SevenNet-0 (machine-learned potential) gives Ti4AlSiC2 (Pm) (at 20 GPa) a volume of 11.8 Å³/atom.